Crystal; System; Functional; Remark; Result
SiO2 on Si(001) (model 2); "O atom (bonded to 2 Si at 1.61 to 1.64 Å with an angle of 148°; 2.6 Å from the defect's centre; 0.4 Å into the amorphous SiO2 from the interface) at interstitial H (charge +1; 0.2 Å into the Si from the interface) in a stack"; PBEsol ΔSCF on HSE06 geometries; "atoms' shifts narrowly missed their lab check; one small model of the interface; includes a wider rearrangement of the stack; atoms move off their sites"; "O 1s BE shift vs. the same atom without the defect 0.90 eV; ΔEB^initial(O 1s) vs. the same atom without the defect 0.77 eV; final-state term of ΔEB(O 1s) relative to the same atom in the defect-free model 0.13 eV"
interstitial H in non-crystalline In2O3; 180-atom supercell, sample 5, EF at the CBM, referenced to ½H2; r²SCAN; "a learned potential made the glass; not checked against measurements"; "min. E_f over sites (charge state +1) -1.73 eV; energy of formation at the most favourable site (charge -1, only the hydride included at -1) 1.32 eV"